Simulation summary

When TlGeAsO6 (P-31c) (wavelength: 589) is calculated with HSE06 with independent particles, at 589 nm, the refractive index n at 589 nm from the HSE06 band structure (below the direct band gap) is 2.07 and the Δn at 589 nm (HSE06 bands, for hν < direct Eg) is 0.020.